Task: estimate the B2GP-PLYP-D3(BJ)//ωB97X-D3(BJ) result for the gas-phase dissociative electron attachment e⁻ + SnCl2(OEt) → SnCl(OEt) + Cl⁻ (remark: not checked against measurements).
Answer: thermochemical threshold Eth(0 K) -1.81 eV